tetragonal InAlP₂ (space group P4̄m2, #115), Pt_In by hybrid DFT (HSE06) -> emission bandwidth at 300 K for electron capture by a center of charge 0 0.25 eV
cubic InAl₃P₄ (space group P4̄3m, #215), Cu_Al, an ordered alloy by DD-RSH-CAM (remark: this method missed its lab check on levels) -> emission bandwidth at 300 K for electron capture by a center of charge -1 0.22 eV
monoclinic ScAl₇N₈ (space group Cm, #8), Pd_Sc, an ordered alloy by DD-RSH-CAM -> emission linewidth at 300 K for hole capture by the -1 charge state 0.53 eV